- Ti4BiSb3 (R3): vdW-DF-C09 (remark: doubtful: it includes the strain energy of another functional's geometry) formation energy -0.43 eV per atom
- strontium palladium phosphide (SrPdP) (P6$_3$/mmc): HSE (remark: doubtful: it includes the strain energy of another functional's geometry) formation energy -1.12 eV per atom
- Zr-Co-Ag compound Zr$_4$CoAg (P4/mmm): PET-OMat-S (machine-learned potential) formation energy -0.16 eV per atom
- ordered Cs$_{0.5}$K$_{0.5}$AsF$_4$ (C2): revTPSS (remark: doubtful: it includes the strain energy of another functional's geometry) formation energy -2.38 eV per atom
- In3Ga4P2As5 (Cm): r2SCAN+D3(BJ)-ATM formation energy -0.41 eV per atom
- AlInB4SbAs5 (Cm): HSE (remark: doubtful: it includes the strain energy of another functional's geometry) formation energy 0.10 eV per atom
- YCu4Zn2 (I4/mmm): HSE (remark: doubtful: it includes the strain energy of another functional's geometry) formation energy -0.23 eV per atom
- Pb$_3$ZnSTe$_2$Se (Pm): PET-OMAD-S (machine-learned potential) formation energy -0.38 eV per atom
- potassium trifluorostannate(II) (KSnF$_3$) (R$\bar{3}$): mBEEF (remark: doubtful: it includes the strain energy of another functional's geometry) formation energy -2.68 eV per atom
- monoclinic W2ReS5Se (#8), 2D slab, 1L: SOGGA (remark: doubtful: it includes the strain energy of another functional's geometry) formation energy -0.65 eV per atom
- YHf4Co5 (P4/mmm): GGA-PBEsol formation energy -0.34 eV per atom
- Sc-Ag-Zn compound ScAg$_8$Zn$_2$ (C2/m): GGA-PBEsol formation energy -0.12 eV per atom
- PbSn$_5$Se$_2$S$_4$ (C2): r²SCAN formation energy -0.44 eV per atom
- Ta-Nb-Ag compound Ta$_2$NbAg$_6$ (R$\bar{3}$m): vdW-DF-C09 (remark: doubtful: it includes the strain energy of another functional's geometry) formation energy 0.27 eV per atom
- Sr-Ag compound SrAg$_4$ (I4/mmm): r²SCAN formation energy -0.13 eV per atom
- Pd4Se3S5 (P3m1): LDA (remark: doubtful: it includes the strain energy of another functional's geometry) formation energy -0.37 eV per atom
- titanium tungsten germanide (Ti$_2$WGe$_2$) (P4/mbm): HSE (remark: doubtful: it includes the strain energy of another functional's geometry) formation energy -0.54 eV per atom
- Ti4NO (I41md): GGA-PBEsol formation energy -1.70 eV per atom
- AuCu5Sn6 (P-3m1): r²SCAN formation energy -0.02 eV per atom
- Sc$_3$Sb$_2$Te (C2/m): r²SCAN formation energy -1.23 eV per atom
- Mg-Au-Bi compound Mg$_2$Au$_3$Bi (P4/mmm): OFR2 (remark: doubtful: it includes the strain energy of another functional's geometry) formation energy -0.35 eV per atom
- Ta-Mo-Fe compound Ta$_2$Mo$_3$Fe (R$\bar{3}$m): r²SCAN (remark: doubtful) formation energy 0.04 eV per atom
- Sc$_3$Sb$_2$S (P$\bar{3}$m1): r2SCAN+SOC (remark: doubtful: it includes the strain energy of another functional's geometry) formation energy -1.42 eV per atom
- BeZnTe2 (Pna21): HSE formation energy -0.54 eV per atom